With rev-vdW-DF2//r²SCAN+rVV10, we obtain for Mo(CO)6 adsorbed on a full inhibitor layer of (dimethylamino)trimethylsilane (bound by SiMe3(NMe2) + H* → SiC3H9* + C2H7N; 2.8 per nm²) on OH-terminated amorphous SiO2 (4.1 OH nm⁻²) (1.45 nm² surface unit cell) (remark: not checked against measurements; one patch of a glass that a learned potential made; the slab has a lower form) a ΔE_ads for the molecularly adsorbed state (negative = stable) of -0.46 eV. With r²SCAN+rVV10, we obtain for butanoic acid adsorbed on W(110) (clean surface) (1.13 nm² surface unit cell) (remark: the adsorbed molecule has a nearly broken bond) a ΔE_ads for the molecularly adsorbed state (negative = stable) of -2.26 eV.